First-principles data

r2SCAN gives a substitutional rhodium impurity in diamond-cubic Ge (space group Fd-3m) (-1 charge state, lattice parameters fixed at experimental values) (remark: such values missed their lab check; one k-point can split like atoms by about 0.3 eV) an initial-state Ge 2p binding-energy shift from the perfect crystal (one atom 2.3 Å from the defect's centre, the lower in value of 2 sorts there) of -0.70 eV, an initial-state Ge 2p binding-energy shift from the perfect crystal (mean over 2 atoms 2.3 Å from the defect's centre, the higher in value of 2 sorts there) of -0.34 eV, an initial-state Ge 2p binding-energy shift from the perfect crystal (one atom 2.4 Å from the defect's centre) of -0.94 eV, an initial-state Ge 2p binding-energy shift from the perfect crystal (mean over 2 atoms 3.8 Å from the defect's centre, the lower in value of 2 sorts there) of -0.28 eV, an initial-state Ge 2p binding-energy shift from the perfect crystal (mean over 2 atoms 3.8 Å from the defect's centre, the higher in value of 2 sorts there) of -0.18 eV and an initial-state Ge 2p binding-energy shift from the perfect crystal (mean over 2 atoms 3.9 Å from the defect's centre) of -0.19 eV.
ωB97M-V//r²SCAN+rVV10 gives the reaction O-Zr(NMe2)3* + H2O → O-Zr(NMe2)2(OH)* + HNMe2 (co-reactant's ligand exchange; following O-H* + Zr(NMe2)4 → O-Zr(NMe2)3* + HNMe2; the grafted Zr is bonded to one O and one OH of the surface) on α-cristobalite SiO2(101) with 4.9 single silanols per nm² (1.63 nm² cell) (remark: not checked against measurements; other bonds change too; the starting surface has a lower form) a reaction energy (from the separated reactants to the separated products) of -1.65 eV and a reaction energy (from the separated reactants to the adsorbed products, before desorption) of -1.42 eV.
rev-vdW-DF2//r²SCAN+rVV10 predicts that the reaction O-H* + O-Hf(NEt2)3* → (O)2Hf(NEt2)2* + HNEt2 (later ligand exchange; following O-H* + Hf(NEt2)4 → O-Hf(NEt2)3* + HNEt2; the grafted Hf is bonded to two O of the surface) on monoclinic HfO$_{2}$(-111) with hydroxyl coverages of 2.3 OH/nm² (terminal) and 2.3 OH/nm² (bridging) (A = 1.31 nm² per surface cell) (remark: r2SCAN+rVV10 missed its lab check on barriers; a higher saddle may lie on the way) has an activation barrier of 0.59 eV, a reverse barrier (from the adsorbed products) of 0.44 eV and an overall barrier (largest rise from any state to a later one, desorption included) of 0.96 eV.
optB88-vdW//rev-vdW-DF2 gives CHCO* dissociation into CH* and CO* on Ir(211) (remark: not checked against measurements) a reaction energy (each species adsorbed separately) of -1.21 eV.
r2SCAN predicts that an O atom (bonded to 1 In and 3 Zn at 2.01 to 2.30 Å) in amorphous In-Zn oxide (In:Zn = 1:1) (defect-free, quenched sample 2) (remark: such values missed their lab check; a learned potential made the glass) has a quadrupole coupling C_Q of ¹⁷O of 3.14 MHz and a field-gradient asymmetry η of 0.65.
non-spin-polarized r²SCAN+rVV10//rev-vdW-DF2 gives the surface step CCHCHCHCC* + O* → CCCHCHCC* + OH* on the (321) face of molybdenum (remark: the same calculation in rev-vdW-DF2 missed its lab check; these minima needn't be the lowest) a forward barrier from the local minimum just before the transition state of 1.301 eV and a reverse barrier from the local minimum just after the transition state of 0.376 eV.
r²SCAN+rVV10 with HSE06 band edges predicts that an interstitial carbon atom in 2H-WSe$_{2}$ (remark: a lower state may be missing) has a lowest stable charge of -2 e.
harmonic transition-state theory on RPBE//rev-vdW-DF2 predicts that cleavage of iodine from surface-bound SiH$_{3}$I, with SiH$_{3}$ and I both staying adsorbed, on C54-TiSi$_{2}$(111) terminated by silicon (remark: it probably has a faster way to split) has a log10 of the backward rate constant in s⁻¹ (300 °C, per site at unit coverages) of 5.5 and a log10 of the reaction probability per collision from the gas (300 °C) of -8.5.
r2SCAN predicts that a Ga atom (bonded to 5 O; 3.18 Å from the defect) at interstitial H (charge -1; as H on metal; nearest metals Ga at 1.6 Å, Zn at 2.9 Å, Ga at 3.2 Å, In at 3.2 Å and Ga at 3.3 Å) in non-crystalline InGaZnO$_{4}$ (remark: not checked against measurements; a learned potential made the glass; usually not the lowest form at this charge; without the cell's charged background, about 0.2 eV higher per unit of positive charge; with the core hole its sign may differ) has an initial-state Ga 1s binding-energy shift (relative to its element's mean in the defect-free film) of -0.32 eV and an initial-state Ga 1s binding-energy shift (relative to the same atom without the defect) of -0.07 eV.
one-shot HSE06 on r²SCAN+rVV10 orbitals and geometries predicts that a free-standing ZrO$_{2}$ slab (parent phase: tetragonal P42/nmc, orientation: (110), cation layers: 6) (H$_{2}$O adsorbed on both surfaces at 1 per 26 Å² each, indexed to lattice parameters 3.6, 3.6 and 5.2 Å) (remark: not checked against measurements; it may have no barrier to the lower form; only metastable) has an energy relative to the bulk monoclinic (P21/c) phase and free H2O at 0 K of 312.6 meV per cation.
r²SCAN + a Boltzmann size-effect model gives L11 PtCu (space group R-3m) ((11-20) top surface, current along [1-10-1], single crystal with fully diffuse surfaces) (remark: not checked against measurements; its bulk resistivity comes from a calculation that missed its lab check) a square-wire resistivity at 295 K (5 nm wide) of 35.6 μΩ cm, a square-wire resistivity at 295 K (10 nm wide) of 20.0 μΩ cm and a square-wire resistivity at 295 K (20 nm wide) of 12.1 μΩ cm.
r²SCAN+rVV10 predicts that the reaction H* + H* → H2(g) (recombinative desorption) at two bonded surface atoms (Si-H and Ge-H) on Si(110)-H surface (A = 1.25 nm² per surface cell) (remark: not checked against measurements; other bonds change too; the surface rearranged as it relaxed) has a reaction energy (to the separated products) of 1.85 eV, a reaction energy (to the adsorbed products, before desorption) of 1.80 eV and a desorption energy of the gaseous product of 0.05 eV.
ωB97X-D3(BJ) predicts that gaseous AlH2(iBu)⁺ (doublet, cation of: dihydrido(isobutyl)aluminium) has a Hirshfeld charge on the Al atom of 0.61 e, a Hirshfeld charge on each lone H on the central Al of -0.10 e, a Hirshfeld charge on the isobutyl ligand of 0.59 e, a Hirshfeld spin population on the Al atom of 0.15, a Hirshfeld spin population on each lone H on the central Al of 0.03 and a Hirshfeld spin population on the isobutyl ligand of 0.78.
r2SCAN predicts that a complex of an interstitial hydrogen atom and a carbon-on-silicon antisite defect in 4H-SiC (4H polytype, charge state +1, point group Cs) has a bond length H-C (the shortest at the defect, 96-site cell, one k-point) of 1.091 Å, a mean distance from C to 3 C neighbours (for the defect's C, 96-site cell, one k-point) of 1.539 Å and a net spin moment of 0 μB.
ωB97M-V/SMD//B3LYP-D4 predicts that HF-mediated Si–O bond scission in the SiO$_{2}$ model cluster Si(OH)$_{2}$F-OSiH$_{3}$ in water (3 extra explicit H2O, [etchant] = 1 M, associative pathway) (remark: this method missed its lab check) has an electronic energy of the product complex relative to the separated reactants of -46.7 kJ/mol.
HSE06 at r²SCAN's lattice gives a complex of a silicon-on-nitrogen antisite defect and oxygen on the nitrogen site in β-Si$_{3}$N$_{4}$ (space group P6$_{3}$/m) (charge -2, C1 symmetry, local vibrational mode: the only one, in a phonon gap) (remark: its lab check passed, but had no case like this; may lie within the host's longitudinal optical band) a harmonic wavenumber of 756 cm-1.
r²SCAN+rVV10 gives the reaction MoCl5 → MoCl4* + Cl* at a full inhibitor layer of p-toluidine (bound by toluidine → C7H8N* + ½ H2; 2.0 per nm²) on bare tungsten(110) (A = 1.48 nm² per cell) (remark: not checked against measurements; the adsorbed precursor is ionized, so this holds only at about one per cell; the inhibitors move aside, over an unknown barrier) an activation barrier (from the adsorbed state) of 2.97 eV.
ωB97M-V//ωB97X-D3(BJ) predicts that the gas-phase reaction HfI4 + SiH3NHSiH3 → Hf(N(SiH3)2)I3 + HI (second reactant: a molecular model of an imide bridge; surface modeled: silicon nitride) (remark: another of the model's groups binds in the highest saddle, which may lie too low) has a Eckart tunneling factor at the highest transition state (100 °C) of 1.2, a Eckart tunneling factor at the highest transition state (200 °C) of 1.1, a Eckart tunneling factor at the highest transition state (300 °C) of 1.1 and a Eckart tunneling factor at the highest transition state (400 °C) of 1.1.
ωB97M-V//ωB97X-D3(BJ) gives gaseous IrCp(C2Me2) (name: (2-butyne)(cyclopentadienyl)iridium) a Ir 5d share of the orbital emptied by vertical ionization of 84 %, a C 2p share of the orbital emptied by vertical ionization of 14 % and a root-mean-square radius of the orbital emptied by vertical ionization of 1.4 Å.
r2SCAN predicts that a (111)-oriented surface of NbC (space group Fm-3m) (15.5 Å thick slab, stepped cut, 6.34 × 6.34 Å surface cell, γ = 60°, C atom 0.97 Å below the topmost atom on one of the two faces) has a Bader charge of -1.51 e and a shortest C-Nb distance of 1.977 Å.
r²SCAN on r²SCAN+rVV10 geometries predicts that a surface O atom (bonded to H and Al, and to C of the adsorbate; 1.4 Å below the adsorbate-free surface's top heavy atom) beside intact adsorbed CH2 on amorphous Al$_{2}$O$_{3}$ with 7.2 OH groups/nm² (adsorbed at an areal density of 0.90/nm²) (remark: one small patch, and a learned potential made the glass; the surface is metastable, as it has a lower form; at best metastable, as a reacted form is lower; a bond of the surface opens) has a Bader charge of O (ground state) of -1.24 e and a Bader charge of O (with the core hole, counting its charge) of -0.76 e.
r²SCAN on HSE06 geometries predicts that an interstitial hydrogen atom in ZrHfO$_{4}$ (space group Pc) (polar orthorhombic phase, Hf and Zr in alternate (001) planes, charge 0, spin 1/2, about C1 symmetry, nucleus: Zr with 7 O at 2.03 to 2.29 Å, 3.55 Å from the atom with the most spin) (remark: not checked against measurements; this charge is never the stable one) has a quadrupole coupling eQVzz/h of ⁹¹Zr of 20.9 MHz.
PBE0-D3(BJ)//ωB97X-D3(BJ) gives the gas-phase dissociative electron attachment e⁻ + GeH2(NMe3) → GeH(NMe3) + H⁻ (remark: not checked against measurements) a thermochemical threshold energy at 0 K of 2.31 eV.
B2GP-PLYP-D3(BJ)//ωB97X-D3(BJ) predicts that the gas-phase dissociative electron attachment e⁻ + ZrCp2Cl2 → ZrCpCl2 + Cp⁻ (remark: not checked against measurements) has a thermochemical threshold energy at 0 K of 2.15 eV.